Crystal, Space group, Functional, Computed band gap [eV]
monoclinic Al2BaMg2, "Cm, #8", PBE, 0.00